* cuprous tetrafluoroborate in Cmcm, #63: LAK (remark: doubtful) mh* (harmonic average over directions) 8.066 m₀
* BaHgGeSe4 in Ama2, #40, shear strain of +5.4% between the [001] and [010] directions: DFT-PBE mh* (harmonic average over directions) 0.820 m₀, strain-induced change in total energy 5.098 meV/atom, tangential stress 0.958 GPa
* lithium metagermanate in Cmc21, #36, +0.5% equibiaxial strain in (010): PBE+D3(BJ) (remark: doubtful) mh* (harmonic average over directions) 3.046 m₀
* zinc metasilicate in Imm2, #44: DFT-PBEsol mh* (harmonic average over directions) 0.973 m₀
* SrAl2ZrO6 in P4/mmm, #123, under 4 GPa pressure: DFT-r2SCAN mh* (harmonic average over directions) 0.809 m₀
* GeSi2N4 in Pm, #6: GFN1-xTB (tight binding) mh* (harmonic average over directions) 1.982 m₀
* KBiZrTiO6 in Cm, #8: DFT-PBEsol mh* (harmonic average over directions) 0.962 m₀
* SnCdSe2, two-dimensional structure, +1.5% uniaxial strain along the shortest lattice vector: DFT-PBE mh* (harmonic average over directions) 0.700 m₀, strain-induced change in total energy 0.788 meV/atom, uniaxial stress (tension positive) 0.353 N/m
* ScCu2GaO4 in P-3m1, +3% biaxial strain in the (0001) plane: PBEsol+U mh* (harmonic average over directions) 3.342 m₀
* Cd3In2GeO8 in Cm, #8, -1% uniaxial strain parallel to [100]: DFT (LDA) mh* (harmonic average over directions) 3.763 m₀, strain-induced change in total energy 0.648 meV/atom, stress along the uniaxial loading direction (positive for tension) -1.471 GPa
* Be4Te3Se in P-43m, #215: revTPSS mh* (harmonic average over directions) 0.301 m₀
* KH2PO3S in Cm, +1% biaxial strain in the (010) plane: optB88-vdW (remark: doubtful) mh* (harmonic average over directions) 7.045 m₀
* SrPbZr2O6 in I-42m, +1.5% biaxial strain in the (001) plane: DFT-PBE mh* (harmonic average over directions) 1.675 m₀
* Sr3TeO6 in R-3: LDA+U mh* (harmonic average over directions) 1.918 m₀
* Li3SrAlTe4 in P-43m, -1% biaxial strain in the (001) plane: DFT (LDA) mh* (harmonic average over directions) 0.700 m₀, strain-induced change in total energy 0.915 meV/atom, average in-plane stress (tensile positive) -0.497 GPa
* GeSi2O6 in C222: GLLB-SC (remark: doubtful) mh* (harmonic average over directions) 4.166 m₀
* alpha-tin(II) selenide in Pnma, #62, +2.4% biaxial (100) strain at constant perpendicular cell length: DFT-PBEsol mh* (harmonic average over directions) 0.310 m₀; vs observed: unstrained SnSe (orthorhombic, distorted NaCl, Pnma): hole mass = 0.15 m_e
* InGa5P3As3 in Cm, #8: DFT-r2SCAN mh* (harmonic average over directions) 0.202 m₀
* Ge3Hf3N8 in P-6, #174: DFT-PBE mh* (harmonic average over directions) 1.266 m₀
* CdMnSe2 in Cm, #8, +2.25% uniaxial strain parallel to [001]: DFT-r2SCAN (remark: doubtful) mh* (harmonic average over directions) 0.444 m₀
* Pd3Nb2Se8 in Pbam, #55, -2.4% uniaxial strain parallel to [100]: DFT-PBEsol (remark: doubtful) mh* (harmonic average over directions) 0.701 m₀
* Ca4GeN4 in P21/c, #14, -3% equibiaxial strain in (010): DFT-PBEsol mh* (harmonic average over directions) 1.237 m₀, strain-induced change in total energy 17.73 meV/atom, average in-plane stress (tensile positive) -6.544 GPa
* RbTcO4 in I41/a, at 3 GPa: DFT-r2SCAN (remark: doubtful) mh* (harmonic average over directions) 4.169 m₀
* Cs2CaV4O12 in P4/mmm: TPSS mh* (harmonic average over directions) 2.722 m₀